Simulation summary

At the GGA-PBE level, ZrGa3 (#139) (remark: without LO-TO splitting) shows a highest phonon wavenumber at q = 0 (without LO–TO splitting) of 239 1/cm.